Q: What does HSE12 give for Ba4SbAs (P4/mmm)?
A: The V/N is 43.1 Å³ per atom.